Simulation summary

Formula; experiment; Theory; VBO (film relative to the substrate) [eV]; CBO (film relative to the substrate) [eV]
P6₃/mmc MoSe₂(0001) with a P4/nmm BiOI(001) overlayer; -; r2SCAN+rVV10 with HSE06 band edges; -1.50; -0.894
Fdd2 Sr3P4(010) on I4/mmm Sr4P2O(101); -; r2SCAN+rVV10 with HSE06 band edges; -0.157; -0.562
Fd-3m Si(110) with a P31c Si₃N₄(10-10) overlayer; the interface of Si with Si3N4 (amorphous): valence band offset = 1.78 eV (in size, film, (001) face, face is that of the Si substrate), conduction band offset = 2 eV (Si3N4's edge is the higher, film, approximate); r2SCAN+rVV10 with HSE06 band edges; -2.17; 2.86
I-42d AgAlSe₂(101) with a P4/nmm LaOF(101) overlayer, coincidence cell 2; -; r2SCAN+rVV10 with HSE06 band edges; -1.59; 2.49